1. 4H-carborundum (space group P6$_{3}$mc, No. 186), Sc–Ga complex (Sc$_{Si}$–Ga$_{Si}$), global-minimum configuration found for each charge state: HSEsol (remark: not checked against measurements) relaxation volume (charge state -1, electron reservoir at the VBM) 13.0 Å3, Ω$_{rel}$ for q = -1 with E$_{F}$ at the conduction-band minimum 12.6 Å3, linear strain dependence of the formation energy under in-plane biaxial tension on (001), defect charge -1, Fermi level pinned at the valence band edge -387 meV/%, strain derivative of the defect formation energy for uniaxial stress along [100] (tensile strain positive), charge state -1, E$_{F}$ at the VBM, minimum over defect orientations -159 meV/%, formation energy change per unit tensile strain under [100] uniaxial stress, highest value over orientations, q = -1, E$_{F}$ at the valence band maximum -149 meV/%
2. θ-Al2O3 (space group C2/m), interstitial Mo, in the lowest form on its migration path: PBEsol (remark: a rival form or path lies close; not checked against measurements) relaxation volume (charge state +2, electron reservoir at the VBM) 14.0 Å3, Ω$_{rel}$ for q = +2 with E$_{F}$ at the conduction-band minimum 28.3 Å3
3. rutile germanium oxide, vacancy–Sb complex (V$_{Ge}$–Sb$_{Ge}$), global-minimum configuration found for each charge state: HSEsol (remark: not checked against measurements) relaxation volume (charge state -2, electron reservoir at the VBM) 11.6 Å3, Ω$_{rel}$ for q = -2 with E$_{F}$ at the conduction-band minimum -5.1 Å3
4. wurtzite aluminium nitride (space group P6$_{3}$mc, No. 186), vacancy–Sc complex (V$_{Al}$–Sc$_{Al}$), global-minimum configuration found for each charge state: r2SCAN (remark: not checked against measurements) relaxation volume (charge state -3, electron reservoir at the VBM) 12.0 Å3, Ω$_{rel}$ for q = -3 with E$_{F}$ at the conduction-band minimum -8.3 Å3, linear strain dependence of the formation energy under in-plane biaxial tension on (001), defect charge -3, Fermi level pinned at the valence band edge -756 meV/%, strain derivative of the defect formation energy for uniaxial stress along [100] (tensile strain positive), charge state -3, E$_{F}$ at the VBM, minimum over defect orientations -287 meV/%, formation energy change per unit tensile strain under [100] uniaxial stress, highest value over orientations, q = -3, E$_{F}$ at the valence band maximum -261 meV/%
5. m-hafnium dioxide, S–Lu complex (S$_{O}$–Lu$_{Hf}$), global-minimum configuration found for each charge state: r2SCAN (remark: not checked against measurements) relaxation volume (charge state +1, electron reservoir at the VBM) 15.4 Å3, Ω$_{rel}$ for q = +1 with E$_{F}$ at the conduction-band minimum 16.3 Å3, linear strain dependence of the formation energy under in-plane biaxial tension on (001), defect charge +1, Fermi level pinned at the valence band edge -261 meV/%, slope of defect formation energy vs. tensile strain, uniaxial stress along [100], charge +1, Fermi level at the valence band edge -159 meV/%
6. α-quartz silicon(IV) oxide, O–Sn complex (O$_{i}$–Sn$_{Si}$), global-minimum configuration found for each charge state: HSE06 (remark: not checked against measurements) relaxation volume (charge state +1, electron reservoir at the VBM) 22.7 Å3, Ω$_{rel}$ for q = +1 with E$_{F}$ at the conduction-band minimum 39.5 Å3
7. hexagonal gallium mononitride, F–Be complex (F$_{i}$–Be$_{Ga}$), global-minimum configuration found for each charge state: r2SCAN (remark: not checked against measurements) relaxation volume (charge state -1, electron reservoir at the VBM) 4.3 Å3, Ω$_{rel}$ for q = -1 with E$_{F}$ at the conduction-band minimum -1.5 Å3, linear strain dependence of the formation energy under in-plane biaxial tension on (001), defect charge -1, Fermi level pinned at the valence band edge 122 meV/%, strain derivative of the defect formation energy for uniaxial stress along [100] (tensile strain positive), charge state -1, E$_{F}$ at the VBM, minimum over defect orientations 30 meV/%, formation energy change per unit tensile strain under [100] uniaxial stress, highest value over orientations, q = -1, E$_{F}$ at the valence band maximum 47 meV/%
8. monoclinic ZrO2 (space group P21/c), N on O's site next to Nb on Zr's site, in its lowest form at each charge: DD-r2SCAN (remark: not checked against measurements) relaxation volume in charge state 0 -2.5 Å3, formation energy sensitivity to equibiaxial tensile strain in the (001) plane for the defect with charge 0, ∂E$_{form}$/∂ε 73 meV/%, dE_f/dε (uniaxial stress ∥ [100], tensile ε > 0, q = 0) 16 meV/%